| formula | symmetry | system | theory | result |
|---|---|---|---|---|
| rhombohedral Ba$_3$Pt$_7$Cu$_2$ | #166 | - | HSE12s | near-Fermi-level density of states (DOS, window half-width ≈ 0.4 eV) 0.259 states/eV per atom |
| orthorhombic CaCu$_2$O$_3$ | #59 | antimony at the calcium position (SbCa), 1 out of 8 | PBEsol | near-Fermi-level density of states (DOS, window half-width ≈ 0.4 eV) 0.304 states/eV per atom |
| FeIrO4 | I41md | neutral Ir vacancy, 24-atom cell | r2SCAN | near-Fermi-level density of states (DOS, window half-width ≈ 0.4 eV) 0.339 states/eV per atom; DOS spin polarization near E$_F$ 15.18 %; total spin moment per cell 0.980 μ_B; highest spin moment of any atom 2.198 μ_B |
| tetragonal NbV$_5$Mo$_2$ | #139 | neutral missing vanadium atom (Va$_{\mathrm{V}}$) (next to 8 V), 32-atom host supercell | HSE12 | near-Fermi-level density of states (DOS, window half-width ≈ 0.4 eV) 0.876 states/eV per atom |
| trigonal HfTaNb | #156 | - | HSEsol | near-Fermi-level density of states (DOS, window half-width ≈ 0.4 eV) 0.983 states/eV per atom |
| tetragonal MoGeO$_4$ | #109 | neutral missing molybdenum atom (VMo), 24-atom host supercell | r2SCAN | near-Fermi-level density of states (DOS, window half-width ≈ 0.4 eV) 0.061 states/eV per atom; DOS spin polarization near E$_F$ 45.23 %; total spin moment per cell 2 μ_B; highest spin moment of any atom 0.617 μ_B |
| monoclinic Pd$_2$Cu$_2$Sn | #12 | platinum at the palladium position (PtPd), 1 out of 12 | r2SCAN-L | near-Fermi-level density of states (DOS, window half-width ≈ 0.4 eV) 0.371 states/eV per atom |
| Y2C electride | R-3m | - | HSE06 | near-Fermi-level density of states (DOS, window half-width ≈ 0.4 eV) 0.532 states/eV per atom |
| rhombohedral Ti$_2$V$_2$CN$_3$ | #166 | oxygen at the nitrogen position (O$_{\mathrm{N}}$) (next to 6 V), 1 out of 12 | HSE06 | near-Fermi-level density of states (DOS, window half-width ≈ 0.4 eV) 0.271 states/eV per atom |
| tetragonal CaCo$_2$SiGe | #107 | - | PBEsol | near-Fermi-level density of states (DOS, window half-width ≈ 0.4 eV) 0.522 states/eV per atom |
| Ti$_2$MnTe$_6$ | - | two-dimensional structure | r2SCAN | near-Fermi-level density of states (DOS, window half-width ≈ 0.4 eV) 0.441 states/eV per atom; DOS spin polarization near E$_F$ -2.00 %; highest spin moment of any atom 3.179 μ_B |
| orthorhombic La$_3$In$_5$ | #63 | tin at the indium position (SnIn) (site 3 of 3), 1 out of 20 | r2SCAN | near-Fermi-level density of states (DOS, window half-width ≈ 0.4 eV) 0.651 states/eV per atom |